Calculated properties

With DFT-HSE06, we obtain for an N dangling bond (backed by three Ga) with S in place of the N near the interface of SiO2 on the polar faces of GaN (1.0 Å into the GaN from its (000-1) nitrogen-face interface with SiO2 (interface 2)) (remark: one site in one model; not checked against measurements) a passivation reaction energy (negative if exothermic) exchanging atoms with orthorhombic S8 and N2 molecules (Fermi level at mid-gap of GaN) of -1.61 eV.
Calculations on an N dangling bond (backed by two Si) with S in place of the N near the interface of Si4O5N2 on Si(001) (3.7 Å into the a-Si4O5N2 from interface 2) with HISS (remark: one site in one model; not checked against measurements) yield a passivation reaction energy (negative if exothermic) exchanging atoms with orthorhombic S8 and N2 molecules (Fermi level at mid-gap of Si) of -1.45 eV.